bare TiN(100), reaction ZnEt2 → ZnEt* + Et* (ZnEt2 = diethylzinc) at a full inhibitor layer of butanethiol (bound by BuSH → C4H9S* + ½ H2; 5.6 per nm²), less one molecule per cell,, 1.78 nm² cell
functional: r2SCAN+rVV10
remark: other bonds change too; the inhibitors move aside, over an unknown barrier; the reference layer relaxed to a lower form
Bader charge on the reacting Ti atom in the transition state: 1.91 e
Bader charge on the reacting Zn atom in the transition state: 0.88 e
Bader charge on the reacting C atom in the transition state: -0.44 e